Calculated properties

r2SCAN-D4/SMD//B3LYP-D4 gives Si-Si bond breaking in Si(OH)2-Si by HF2⁻/NH4⁺ in water, edge site, ten-atom Si cage with H termination, (100)-face cluster model (explicit solvation by 3 extra waters, 1 molar etchant in preassociated form, associative channel) (remark: this method missed its lab check) a Gibbs free energy change from the separated reactants to the product complex at 25 °C of -79.4 kJ mol⁻¹.

PBE0-D3(BJ)/SMD//B3LYP-D4 predicts that the breaking of the Si-O bond in a cluster model of SiO2, Si(OSiH3)F2-OSiH3, on reaction with H3PO4 in the aqueous phase (1 M etchant, 6 more waters treated explicitly, associative channel) (remark: this method missed its lab check) has a Gibbs free energy change from the separated reactants to the product complex at 25 °C of 46.1 kJ mol⁻¹.

ωB97M-V/SMD//B3LYP-D4 predicts that the aqueous cleavage of the Si-N bond of Si(NHSiH3)(OH)2-NHSiH3 (a cluster model of silicon nitride) by F⁻ with NH4⁺ (3 further explicit waters, etchant at 1 mol/L, its parts already together, associative path) (remark: this method missed its lab check) has a Gibbs free energy change from the separated reactants to the product complex at 25 °C of -5.3 kJ mol⁻¹.

ωB97M-V/C-PCM//B3LYP-D4 predicts that the aqueous scission of the silicon–nitrogen bond in Si(CH3)(NH2)2-NHSiH3 (a molecular model for SiCN) by H3PO4 in the presence of H3O⁺ (explicit solvation by 3 extra waters, 1 molar etchant in preassociated form, associative channel) (remark: this method missed its lab check) has a Gibbs free energy change from the separated reactants to the product complex at 25 °C of -79.6 kJ mol⁻¹.

ωB97M-V/SMD//B3LYP-D4 gives aqueous Ge-Si scission with NH2O⁻ as the etching species (Ge(OH)3-SiH3 cluster for SiGe) (1 M etchant, 3 more waters treated explicitly, associative channel) (remark: this method missed its lab check) a Gibbs free energy change from the separated reactants to the product complex at 25 °C of -38.6 kJ mol⁻¹.

DLPNO-CCSD(T)/CBS//B3LYP-D4 plus ωB97M-V/SMD solvation gives the aqueous cleavage of the Si-C bond of SiF3-CH2SiH3 (a cluster model of SiC or SiCO) by water (3 further explicit waters, in pure water, associative path) (remark: this method missed its lab check) a Gibbs free energy change from the separated reactants to the product complex at 25 °C of -53.7 kJ mol⁻¹.

ωB97M-V/SMD//B3LYP-D4 gives hydrolytic cleavage of the B–N bond of the BN cluster B(NH2)(OH)-NHB(NH2)2 in aqueous solution, aided by H3PO4 (1 M etchant, 3 more waters treated explicitly, associative channel) (remark: this method missed its lab check) a Gibbs free energy change from the separated reactants to the product complex at 25 °C of -56.6 kJ mol⁻¹.

r2SCAN-D4/SMD//B3LYP-D4 predicts that H3O⁺-assisted hydrolysis of Si(OH)F2–OSiH3 (a cluster mimicking SiO2) at the Si–O bond in water (microsolvated with 1 extra H2O, 1 mol·L⁻¹ etchant, associative (via adduct)) (remark: this method missed its lab check; with so few waters the separated reactants lie too high, so the etchant seems too reactive) has a Gibbs free energy change from the separated reactants to the product complex at 25 °C of 50.8 kJ mol⁻¹.

ωB97M-V/C-PCM//B3LYP-D4 gives the aqueous cleavage of the Ga-As bond of Ga(OH)2(H2O)-AsH2 (a cluster model of GaAs) by H3PO4 (4 further explicit waters, etchant at 1 mol/L, a path on which the metal first binds the new group) (remark: this method missed its lab check; includes the metal's uptake of water; the metal may hold too few waters) a Gibbs free energy change from the separated reactants to the product complex at 25 °C of -16.5 kJ mol⁻¹.

PBE0-D3(BJ)/SMD//B3LYP-D4 predicts that H3O⁺-assisted hydrolysis of Si(OSiH3)F2–OSiH3 (a cluster mimicking SiO2) at the Si–O bond in water (1 M etchant, 4 more waters treated explicitly, associative channel) (remark: this method missed its lab check; probably too high, as the hydronium must stay beside the bond) has a Gibbs free energy change from the separated reactants to the product complex at 25 °C of 39.0 kJ mol⁻¹.

r2SCAN-D4/SMD//B3LYP-D4 predicts that Si-Si scission by NH2O⁻(aq) (Si model cluster: SiH(OH)2-SiH3) (1 M etchant, 3 more waters treated explicitly, associative channel) (remark: this method missed its lab check) has a Gibbs free energy change from the separated reactants to the product complex at 25 °C of -118.7 kJ mol⁻¹.

LC-ωPBE-D3(BJ)/SMD//B3LYP-D4 predicts that Si–O bond cleavage in SiF3-OB(OH)2 (a borosilicate glass cluster model) by H3PO4 in aqueous solution (1 M etchant, 3 more waters treated explicitly, associative channel) (remark: this method missed its lab check) has a Gibbs free energy change from the separated reactants to the product complex at 25 °C of 4.1 kJ mol⁻¹.

ωB97M-V/C-PCM//B3LYP-D4 predicts that the aqueous cleavage of the Ge-O bond of Ge(OH)3-OGe(OH)3 (a cluster model of GeO2) by acid hydrolysis with H3O⁺ (1 further explicit water, etchant at 1 mol/L, associative path) (remark: this method missed its lab check; with so few waters the separated reactants lie too high, so the etchant seems too reactive) has a Gibbs free energy change from the separated reactants to the product complex at 25 °C of 34.4 kJ mol⁻¹.

ωB97M-V/SMD//B3LYP-D4 gives the H2SO5-induced oxidation in water of the Ge–Si linkage in a GeH(OH)2–SiH3 cluster representing SiGe (stepwise oxidation mechanism, with 3 additional explicit waters, etchant as a preformed complex at 1 M) (remark: this method missed its lab check) a Gibbs free energy change from the separated reactants to the product complex at 25 °C of -452.3 kJ mol⁻¹.

DLPNO-CCSD(T)/CBS//B3LYP-D4 plus ωB97M-V/SMD solvation gives the aqueous cleavage of the Si-O bond of Si(OH)3-OH by water (helped by F⁻) (3 further explicit waters, etchant at 1 mol/L, associative path) (remark: this method missed its lab check) a Gibbs free energy change from the separated reactants to the product complex at 25 °C of 10.6 kJ mol⁻¹.

LC-ωPBE-D3(BJ)/SMD//B3LYP-D4 predicts that the cleavage of the Si-N bond in Si(OH)3-NHSiH3 (a Si3N4 model cluster) by aqueous F⁻ (1 M etchant, 4 more waters treated explicitly, associative channel) (remark: this method missed its lab check) has a Gibbs free energy change from the separated reactants to the product complex at 25 °C of -4.2 kJ mol⁻¹.